Computed values

tetragonal CrCo2Pd9 (space group #123) was studied in r2SCAN, where its bulk modulus B_0 equals 173 GPa.
Within r2SCAN, Rh4IrCu (space group C2/m) is found to have a n(Rh 4d) per atom summed over filled states of 8.2, a DOS-weighted average of E − E_F over occupied Rh 4d states of -3.05 eV, a n(Ir 5d) per atom summed over filled states of 7.8, a DOS-weighted average of E − E_F over occupied Ir 5d states of -3.45 eV, a n(Cu 3d) per atom summed over filled states of 9.7 and a DOS-weighted average of E − E_F over occupied Cu 3d states of -2.84 eV.
Within r2SCAN, tetragonal NiIr4ZnGa2 (space group #123) is found to have a color coordinate L* of 78, a CIELAB a* of 1, a CIE 1976 b* coordinate of 1 and a CIELAB chroma C* of 1.
Within r2SCAN, monoclinic Cu3O4 (space group #14) is found to have a relative change in magnetic moment per unit volumetric strain, (dM/M)/(dV/V) of -2.82 and a hydrostatic bulk modulus of 85.5 GPa.
rhombohedral RbTlCl3 (space group #148) was studied in r2SCAN+rVV10, where its calculated energy band gap equals 1.7 eV.
Within r2SCAN, cubic Li2AgIn (space group #216) is found to have a calculated energy band gap of 0.0 eV.
rhombohedral RaAl2O(BO3)2 (space group #155) was studied in r2SCAN, where its E_form equals -3.0 eV atom⁻¹.
SrVP (space group P4/nmm) was studied in r2SCAN+rVV10, where its ε_2^inter(0.5 eV) equals 44, its ε_2^inter(0.75 eV) equals 18, its ε_2^inter(1 eV) equals 15, its ε_2^inter(1.25 eV) equals 16, its ε_2^inter(1.5 eV) equals 10 and its ε_2^inter(2 eV) equals 12.